Simulation summary

1. orthorhombic CuBe<sub>2</sub>P<sub>2</sub>N<sub>5</sub> (space group Cmc2<sub>1</sub>): r²SCAN ΔH<sub>f</sub> -0.75 eV/atom
2. Au2AlO2 (space group R-3m): r²SCAN ΔH<sub>f</sub> -1.65 eV/atom